Compound	Space group	Case	Theory	me* [m_0]
CaBr2	R-3m, No. 166	at the lattice parameters of SrBr2	rev-vdW-DF2	0.37